At the GGA-PBE level, Al2ScLaO6 (space group R32, no. 155) shows a directional harmonic mean hole mass ⟨1/mh*⟩⁻¹ of 0.975 mₑ.

At the mBJ level, ZnMg2O3 (space group P-3m1, no. 164) shows a directional harmonic mean hole mass ⟨1/mh*⟩⁻¹ of 1.404 mₑ.